Computed values

Within DLPNO-CCSD(T)/CBS//B3LYP-D4 plus ωB97M-V/SMD solvation with no outer waters and a literature proton hydration energy, the reaction [Sn(C₆H₅O₇)(H₂O)]⁻(aq) ⇌ [Sn(C₆H₄O₇)(H₂O)]²⁻(aq) + H⁺(aq) (ligand, in any protonation state: citrate) (remark: the same calculation in ωB97M-V/SMD missed its lab check; the method's mean absolute error on like measurements is 4.4 log units) is found to have an acid ionization constant (pK_a) at 25 °C of 9.2.

the aqueous equilibrium [Cr(C2H8NO)(OH)(H2O)4]³⁺ ⇌ [Cr(C2H6NO)(H2O)4]²⁺ + H2O + H⁺ (ligand, in any protonation state: ethanolamine) was studied in PBE0-D3(BJ)/SMD//B3LYP-D4 with 12 explicit outer waters (remark: the same calculation in ωB97M-V/SMD missed its lab check; the method's mean absolute error on like measurements is 2.2 log units), where its acid ionization constant (pK_a) at 25 °C equals -1.5.

the reaction [TeO(C₂H₄NO₂)(OH)₄]⁻(aq) ⇌ [TeO₂(C₂H₄NO₂)(OH)₃]²⁻(aq) + H⁺(aq) (ligand, in any protonation state: glycinate) was studied in ωB97M-V/SMD//B3LYP-D4 with 12 explicit outer waters (remark: this method missed its lab check; the method's mean absolute error on like measurements is 1.6 log units), where its acid ionization constant (pK_a) at 25 °C equals 8.5 and its standard-state reaction Gibbs free energy (25 °C) equals 48.4 kJ/mol.

Within r2SCAN-D4/SMD//B3LYP-D4 with no outer waters and a literature proton hydration energy, the aqueous-phase deprotonation [Sn(C₂H₈NO)(OH)(H₂O)₃]²⁺ → [Sn(C₂H₇NO)(OH)(H₂O)]⁺ + H⁺ + 2 H₂O (ligand, in any protonation state: ethanolamine) (remark: the same calculation in ωB97M-V/SMD missed its lab check; the method's mean absolute error on like measurements is 4.0 log units) is found to have an acid ionization constant (pK_a) at 25 °C of 0.0.

Within r2SCAN-D4/SMD//B3LYP-D4 with no outer waters and a literature proton hydration energy, the aqueous acid–base equilibrium [Ru(SO₄)(H₂O)₅] ⇌ H⁺ + [Ru(SO₄)(OH)(H₂O)₄]⁻ (ligand, in any protonation state: sulfate) (remark: the same calculation in ωB97M-V/SMD missed its lab check; the method's mean absolute error on like measurements is 4.0 log units; a structure keeps a stray imaginary mode) is found to have an acid ionization constant (pK_a) at 25 °C of 12.1.

Within PBE0-D3(BJ)/SMD//B3LYP-D4 with no outer waters and a literature proton hydration energy, [Ru(CH₃N₅)₂(OH)₂(H₂O)₂]⁺(aq) = [Ru(CH₂N₅)(CH₃N₅)(OH)₂(H₂O)₂](aq) + H⁺(aq) (ligand, in any protonation state: 5-aminotetrazolate) (remark: the same calculation in ωB97M-V/SMD missed its lab check; the method's mean absolute error on like measurements is 4.1 log units) is found to have an acid ionization constant (pK_a) at 25 °C of 6.9.

the deprotonation of [RhCl(H₂O)₅]²⁺ in water to give [RhCl(OH)(H₂O)₄]⁺ and H⁺ was studied in r2SCAN-D4/SMD//B3LYP-D4 with no outer waters and a literature proton hydration energy (remark: the same calculation in ωB97M-V/SMD missed its lab check; the method's mean absolute error on like measurements is 4.0 log units), where its acid ionization constant (pK_a) at 25 °C equals -1.8.

the solution equilibrium [Sc(C₃H₂O₄)(H₂O)₄]^+ + H₂O <=> [Sc(C₃H₂O₄)(OH)(H₂O)₄] + H^+ (water as solvent) (ligand, in any protonation state: malonate) was studied in ωB97M-V/C-PCM//B3LYP-D4 with no outer waters and a literature proton hydration energy (remark: the same calculation in ωB97M-V/SMD missed its lab check), where its acid ionization constant (pK_a) at 25 °C equals 0.8.